DFT results

* solid Ni(C4H10O2PS2)2 (C4H10O2PS2 has SMILES CCOP(=S)([S-])OCC), molecular crystal, sp. gr. P21/c, Z(primitive) = 2: rev-vdW-DF2 (remark: this method missed its lab check on differences between like compounds; probably too high, as the crystal has no thermal expansion or disorder; a very soft mode may overstate the entropy and pressure) entropy change on sublimation at 298 K and 1 bar 295 J/(mol K)
* sublimation 1/3 Cu3(C5HF6N2)3(s) → CuC5F6HN2(g) (C5HF6N2 has SMILES FC(F)(F)c1cc(C(F)(F)F)[n-]n1), molecular crystal, sp. gr. P-1, Z(primitive) = 2: rev-vdW-DF2 (remark: this method missed its lab check on differences between like compounds; probably too high, as the crystal has no thermal expansion or disorder; a very soft mode may overstate the entropy and pressure) entropy change on sublimation at 298 K and 1 bar 239 J/(mol K)
* transfer of W$_{2}$Cl$_{10}$ from the crystal to the gas phase, molecular lattice, sp. gr. P-1, primitive-cell Z = 1, hypothetical packing borrowed from the Mo congener: rev-vdW-DF2 (remark: this method missed its lab check on differences between like compounds; probably too high, as the crystal has no thermal expansion or disorder; the crystal's vibrations may need more k-points; the crystal's electronic state is unsure) entropy change on sublimation at 298 K and 1 bar 204 J/(mol K)
* solid Ni(C10H20N3S2)2 (C10H20N3S2 has SMILES CCN(CC)C(=S)N=C([S-])N(CC)CC), molecular crystal, sp. gr. P-1, Z(primitive) = 2: rev-vdW-DF2 (remark: this method missed its lab check on differences between like compounds; probably too high, as the crystal has no thermal expansion or disorder; a very soft mode may overstate the entropy and pressure) entropy change on sublimation at 298 K and 1 bar 314 J/(mol K)